DFT results

We ran AK13 on BiSbV<sub>2</sub>O<sub>8</sub> (P2) (remark: doubtful) and found that its hole mass (harmonic mean over directions) is 1.725 m_e.
We ran vdW-DF2 on BaMgGa<sub>3</sub> (I-4m2) and found that its density of states within about 0.2 eV of the Fermi level is 0.415 states/eV per atom.
When Ta4N3 (I4/mmm) (+0.8% uniaxial strain along [001]) is calculated with HSE06, the density of states within about 0.2 eV of the Fermi level is 0.230 states/eV per atom, the energy relative to the unstrained cell is 1.390 meV/atom and the uniaxial stress, positive in tension is 4.743 GPa.
When MgTiAg<sub>4</sub> (Cmmm) is calculated with rVV10, the calculated band gap is 0.00 eV.
We ran PBEsol on ordered GaP<sub>0.5</sub>As<sub>0.25</sub>Sb<sub>0.25</sub> (P3m1) and found that its shear modulus (Hill average) is 38.61 GPa, its Young's modulus (Hill average) is 97.31 GPa, its elastic constant C11 is 121.1 GPa, its elastic constant C12 is 48.31 GPa, its elastic constant C13 is 29.82 GPa and its elastic constant C33 is 150.8 GPa.
We ran PET-MAD-S 1.6 (machine-learned potential) on MgGa2GeN4 (I-42m) and found that its formation energy is -0.70 eV/atom.
We ran SCAN+rVV10 on Y<sub>2</sub>AsTe (R3m) and found that its volume is 26.8 Å³/atom.
We ran r2SCAN on ordered Sn<sub>0.25</sub>Ge<sub>0.375</sub>Si<sub>0.375</sub> (Pm) and found that its volume is 24.4 Å³/atom.